Simulation summary

HSE06 gives Cu on Si's site near the interface of pseudomorphic Si0.75Ge0.25 on Si(001) (2.0 Å into the Si from interface 1, at a site bonded to 4 Si) (remark: one site in one model) a net spin moment (charge state -3) of 0.00 μB, a length of the Cu atom's shortest bond, to Si (charge state -3) of 2.247 Å and an intrinsic atomic orbital (IAO) charge of the Cu atom (charge state -3) of 0.65 e.

HSE06 gives Zn_Al near the a-Al2O3/a-In3GaZn2O8 interface (0.3 Å from interface 1 in a-In3GaZn2O8, coordinated by 5 O) (remark: one site in one model) a net spin moment (charge state 0) of 1 μB, a length of the Zn atom's shortest bond, to O (charge state 0) of 1.975 Å, an intrinsic atomic orbital (IAO) charge of the Zn atom (charge state 0) of 1.54 e and a largest Hirshfeld spin of one atom, on O (charge state 0) of 0.87 μB.

HSE06 predicts that an O vacancy plus H close to the interface between orthorhombic-phase Hf0.5Zr0.5O2(100) and amorphous SiO2 (3.0 Å beyond interface 1, inside orthorhombic Hf0.5Zr0.5O2) (remark: one site in one model) has a net spin moment (charge state 0) of 1 μB, a length of the H atom's shortest bond, to Hf (charge state 0) of 2.025 Å, an intrinsic atomic orbital (IAO) charge of the H atom (charge state 0) of -0.32 e and a largest Hirshfeld spin of one atom, on Zr (charge state 0) of 0.58 μB.

HSE06-D3(BJ) on r2SCAN+rVV10 geometries gives one Se atom on free-standing monolayer 1H-WSe2 with two Se vacancies, one in each face and as close as they can be (at the penetration transition state) (remark: bonds of the sheet break open; changing places with one of the sheet's atoms may be far easier) a net spin moment of 2 μB, a size of the largest atomic moment that opposes the main one (in its PAW sphere) of 0.09 μB, a size of the largest atomic moment (in its PAW sphere) of 0.59 μB and a calculated gap between the filled and empty levels at Γ (in a periodic sheet of 79 atoms) of 1.36 eV.

HSE06 predicts that an O vacancy defect near the interface of an amorphous Al2O3 film with a β-Ga2O3(-201) substrate (3.3 Å into β-Ga2O3 from interface 1, site bonded to 3 Ga) (remark: one site in one model) has a net spin moment (charge state 0) of 0.00 μB and a shortest distance across the vacancy, Ga-Ga (charge state 0) of 2.64 Å.

HSE06 gives a Ga vacancy with added 3 H near the interface of Si3N4 on the polar faces of Al0.25Ga0.75N (in the Al0.25Ga0.75N layer, 3.2 Å from its metal-polar (0001) boundary with Si3N4 (interface 1)) (remark: one site in one model) a net spin moment (charge state 0) of 0.00 μB.

HSE06 predicts that interstitial C near SiO2 on the (0001)/(000-1) faces of 4H-SiC, model 3 (SiO2/4H-SiC interface 2 (C face, (000-1)), 5.4 Å into the 4H-SiC, bonded to 1 C and 2 Si for q = +2, to 4 Si for q = -2) (remark: one site in one model) has a net spin moment (charge state +2) of 0.00 μB, a length of the C atom's shortest bond, to C (charge state +2) of 1.251 Å and an intrinsic atomic orbital (IAO) charge of the C atom (charge state +2) of -0.29 e.

HSE06 gives near-interfacial arsenic vacancy in the Al2O3/In0.5Ga0.5As(110) system (depth 9.1 Å into In0.5Ga0.5As from interface 2 (bottom In0.5Ga0.5As(110)/Al2O3 interface), bonded to 2 Ga and 2 In) (remark: one site in one model) a net spin moment (charge state -1) of 0.00 μB and a shortest distance across the vacancy, Ga-In (charge state -1) of 2.91 Å.

HSE06+D3(BJ) predicts that interstitially incorporated H close to where an amorphous Al2O3 film meets a single layer of MoS2 (ML MoS2, d = 0.4 Å from interface 2, coordinated by 1 O for q = +1 and by 1 Al for q = -1) (remark: one site in one model; its depth differs with its charge) has a net spin moment (charge state +1) of 0.00 μB, a length of the H atom's shortest bond, to O (charge state +1) of 0.966 Å and an intrinsic atomic orbital (IAO) charge of the H atom (charge state +1) of 0.43 e.

HSE06 gives H interstitial near the amorphous HfO2/amorphous In2O3 interface (0.9 Å from interface 1 in a-In2O3, bonded to 1 O for q = +1 and to 1 In for q = -1) (remark: one site in one model; its depth differs with its charge) a net spin moment (charge state -1) of 0.00 μB, a length of the H atom's shortest bond, to In (charge state -1) of 1.869 Å and an intrinsic atomic orbital (IAO) charge of the H atom (charge state -1) of -0.22 e.

HSE06 predicts that a Ge dangling bond (backed by two Si and one Ge) with added OH near the interface of SiO2 on relaxed Si0.75Ge0.25(001) (Si0.75Ge0.25 side of interface 1, d = 0.9 Å) (remark: one site in one model) has a net spin moment (charge state 0) of 0.00 μB.

HSE06 gives an N vacancy near the interface of Al2SiO5 on GaN(0001) (6.1 Å into the GaN from interface 2, the N face, (000-1), of GaN against Al2SiO5, at a site bonded to 4 Ga) (remark: one site in one model) a net spin moment (charge state 0) of 1 μB, a shortest distance across the vacancy, Ga-Ga (charge state 0) of 2.89 Å and a largest Hirshfeld spin of one atom, on Ga (charge state 0) of 0.15 μB.

HSE06 gives an In vacancy near the interface of Al2O3 on In-terminated InP(001) (1.2 Å into the InP from interface 1, the upper cation-terminated (001) face of InP against Al2O3, at a site bonded to 2 O + 2 P) (remark: one site in one model) a net spin moment (charge state -1) of 0.00 μB and a shortest distance across the vacancy, O-P (charge state -1) of 1.60 Å.

HSE06 predicts that Hf substituting for N in free-standing single-layer h-BN (remark: the same atoms are lower as another defect; such sites, shapes and spins missed their lab check) has a net spin moment (charge +2) of 1 μB, a distance from the Hf atom to its nearest neighbour, B (charge +2) of 2.14 Å, a Bader charge of the Hf atom (charge +2) of 1.52 e, a net spin moment (charge +1) of 0.0 μB, a distance from the Hf atom to its nearest neighbour, B (charge +1) of 2.16 Å and a Bader charge of the Hf atom (charge +1) of 1.29 e.

HSE06 predicts that an H interstitial near where pseudomorphic Al0.5Ga0.5N meets the (0001) face of GaN (2.4 Å into the Al0.5Ga0.5N from interface 1, the Ga face, (0001), of GaN against Al0.5Ga0.5N, bonded to 1 N at charge +1, bonded to 1 Al + 2 Ga at charge -1) (remark: one site in one model) has a net spin moment (charge state -1) of 0.00 μB, a length of the H atom's shortest bond, to Al (charge state -1) of 1.755 Å and an intrinsic atomic orbital (IAO) charge of the H atom (charge state -1) of -0.27 e.

HSE06 gives Nb_Hf near the a-HfO2/a-InGaZn4O7 interface (0.8 Å from interface 1 in a-HfO2, coordinated by 5 O) (remark: one site in one model) a net spin moment (charge state +1) of 0.00 μB, a length of the Nb atom's shortest bond, to O (charge state +1) of 1.837 Å and an intrinsic atomic orbital (IAO) charge of the Nb atom (charge state +1) of 1.81 e.